Calculated properties

PET-OMat-S (machine-learned potential) gives Au1 Ba1 Si1 (P$\bar{6}$m2) a volume of 27.6 Å³ per atom.
LAK gives C1 Mo2 P1 (P6$_3$/mmc) a volume of 13.0 Å³ per atom.